[PBEsol] (0001) Cu9NiPt2 surface (P-3m1, No. 164), d_slab = 12.5 Å: D(E) averaged from about 0.2 eV below to about 0.2 eV above E_F = 0.469 states/eV per atom
[HSE06] SnCaAs2O8 (C2/m, No. 12), neutral calcium vacancy (V_Ca), 48-atom supercell, elemental reference states: formation energy = 11.36 eV
[r2SCAN] full-Heusler Co2MnGe, aluminum dopant on a germanium site (Al_Ge), site fraction 1/8: lattice parameter a = 5.682 Å, average bond length at the dopant site (8 nearest neighbors) = 2.473 Å, change in average atomic volume = -0.168 %
[HSE06] (001) Ru2Ta surface (I4_1/amd, No. 141), d_slab = 12.0 Å (remark: doubtful): work function Φ = 5.02 eV
[HSE06] Pb6STe5 (P-3m1, No. 164), bismuth dopant on a lead site (Bi_Pb) (site 2 of 3), site fraction 1/24: theoretical width of the largest electronic gap close to E_F = 0.965 eV, theoretical gap between the highest occupied and lowest unoccupied levels = 0.000 eV
[r2SCAN] (11-20) Al3AgNiPt surface (P3m1, No. 156), d_slab = 4.3 Å: work function Φ = 4.57 eV
[SG4] Ga8As3Sb5 (Amm2, No. 38): theoretical gap between the highest occupied and lowest unoccupied levels = 0.043 eV
[PBEsol] Al2CaSe4, thin (100)-oriented layer, thickness: approx. 7 Å, indexing: ordered cell, substitution: Te for outermost Se: electron affinity χ = 3.42 eV
[HISS] (100) Ag3AsS4 surface (Pmn2_1, No. 31), d_slab = 7.7 Å: electron affinity χ = 3.67 eV
[HSE06] Nb2Ti3Ge3 (P6_3/mcm, No. 193), vanadium dopant on a titanium site, site fraction 1/12: D(E) averaged from about 0.4 eV below to about 0.4 eV above E_F = 0.443 states/eV per atom, spin polarisation near the Fermi level = 0.40 %, largest local magnetic moment (spin contribution) = 2.056 μB
[r2SCAN] Sn3SiGe (Imma, No. 74): ρ = 5.174 g/cm^3, ⟨d_NN⟩ = 2.620 Å, lattice parameter a = 4.330 Å, unit-cell parameter b = 4.364 Å, unit-cell edge length c = 31.04 Å, mean interatomic distance between silicon and its 4 nearest neighbouring atoms = 2.571 Å
[r²SCAN+D3(BJ)-ATM] KCl3 (P-1, No. 2), tellurium dopant on a chlorine site (Te_Cl) (4-fold site), site fraction 1/24 (remark: doubtful: it includes the strain energy of another functional's geometry): substitutional energy = 0.58 eV
[PBEsol] wurtzite InAs (P6_3mc, No. 186): bulk elastic modulus = 56 GPa; vs experiment: InAs (zincblende, F-43m): bulk modulus 60 GPa
[r2SCAN] (11-20) Ga4Ni2CoCa surface (R-3m, No. 166), d_slab = 4.0 Å: E_surf = 1.31 J m⁻²
[LDA] SnV4Ta3 (P4/mmm, No. 123), neutral tantalum vacancy (Vac_Ta) (site 3 of 3), supercell of 32 atoms: D(E) averaged from about 0.4 eV below to about 0.4 eV above E_F = 1.230 states/eV per atom
[r²SCAN+D3(BJ)] CoMn2O6 (P-31m, No. 162), 2D slab, 2 layers thick: cleavage energy = 0.31 J m⁻²